Computed values

AuZn5 (space group F-43m) was studied in RPA@r2SCAN, where its structural energy difference relative to the Cmmm form equals 64.00 meV per atom.
L11 silver antimony ditelluride was studied in LDA (remark: doubtful: it includes the strain energy of another functional's geometry), where its structural energy difference relative to the Cmmm form equals -77.67 meV per atom.
Mo2Co3Al (space group #123) was studied in LDA (remark: doubtful: it includes the strain energy of another functional's geometry), where its structural energy difference relative to the Cmmm form equals -83.23 meV per atom.
β-uranous-uranic oxide was studied in HSE06 (remark: doubtful: it includes the strain energy of another functional's geometry), where its structural energy difference relative to the Cmmm form equals -15.52 meV per atom.
NbSi (space group #194) was studied in optB88-vdW (remark: doubtful: it includes the strain energy of another functional's geometry), where its structural energy difference relative to the Cmmm form equals -0.75 meV per atom.
LaPd4Zn (space group #187) was studied in RPA@r2SCAN, where its structural energy difference relative to the Cmmm form equals 80.43 meV per atom.
Within HISS, SrLaVO4 (space group #63) (remark: doubtful: it includes the strain energy of another functional's geometry) is found to have a structural energy difference relative to the Cmmm form of 7.63 meV per atom.
Li7Cu (space group #47) was studied in MS-PBEl (remark: doubtful: it includes the strain energy of another functional's geometry), where its structural energy difference relative to the Cmmm form equals 6.90 meV per atom.
Within HSE06, Mg5Y (space group #12) (remark: doubtful: it includes the strain energy of another functional's geometry) is found to have a structural energy difference relative to the Cmmm form of 31.91 meV per atom.
TiNi5 (space group C2/m) was studied in TM (remark: doubtful: it includes the strain energy of another functional's geometry), where its structural energy difference relative to the Cmmm form equals 13.40 meV per atom.
Within RPA@r2SCAN, Sr2Au2Bi (space group #71) is found to have a structural energy difference relative to the Cmmm form of 57.22 meV per atom.
Within vdW-DF2, Pt5Cu (space group #189) (remark: doubtful: it includes the strain energy of another functional's geometry) is found to have a structural energy difference relative to the Cmmm form of 68.81 meV per atom.
Within RPA@r2SCAN, VW (space group #221) is found to have a structural energy difference relative to the Cmmm form of 19.58 meV per atom.